DFT results

| crystal | case | functional | remark | shortest bond length Ru-Ru [Å] | longest bond length Ru-Ru [Å] | bond length Ru-C (to the adsorbate) [Å] |
|---|---|---|---|---|---|---|
| (0001) face of ruthenium with 25% of its hcp hollows filled by oxygen in a 2×2 superstructure | surface Ru atom (bonded to 9 Ru, and to C of the adsorbate; 1.2 Å below the adsorbate-free surface's top heavy atom) beside the adsorbed product of the step Pt(MeCp)Me3 → C9H15Pt* + H* (Pt(MeCp)Me3 dissociates at a C-H bond of the ring's methyl), surface coverage 0.99 nm⁻² | r2SCAN+rVV10 | the product may have lower forms | 2.59 | 2.72 | 2.50 |